Ta3W5 [Pmmm] / r2SCAN / formation energy -0.08 eV per atom